Simulation summary

- Fe2O3 (diiron trioxide) [Imma, no. 74]: PBEsol+U change of the mean refractive index with pressure 3.62 10⁻³ per GPa, largest stress-optic coefficient 10.44 per TPa, largest acousto-optic figure of merit for longitudinal sound 2.93 10⁻¹⁵ s³/kg, largest Brillouin figure n⁷p²/ρv 442.2 10⁻⁹ m² s/kg
- MnCuZnP2 [P2_1, no. 4]: r²SCAN+rVV10 formation energy -0.27 eV per atom
- MnCoAl [P-3m1, no. 164]: DFT (r2SCAN) net magnetic moment 0.34 μB per atom
- TmFePd6 [Fm-3m]: DFT (r2SCAN) formation energy -0.52 eV per atom